{"compound": "the reaction HCOOH* → HCOO* + H* on Rh(111) precovered with 3.0 PF3 per nm²", "system": "1.01 nm² cell", "method": "RPBE//rev-vdW-DF2", "activation barrier from the adsorbed reactant [eV]": 0.55, "reverse activation barrier from the separately adsorbed products [eV]": 0.92}
{"compound": "the reaction O2* → 2 O* on Ir(111) precovered with 7.8 Cl per nm²", "system": "1.03 nm² cell", "method": "rev-vdW-DF2", "remark": "this method missed its lab check on clean surfaces' barriers; the layer rearranges into a higher form than its reference, and a lower one may exist; the search may have missed a lower arrangement of the layer", "activation barrier from the adsorbed reactant [eV]": 0.14, "reverse activation barrier from the separately adsorbed products [eV]": 1.38, "energy of the transition state less that on the clean surface, both relative to the gas [eV]": 0.68}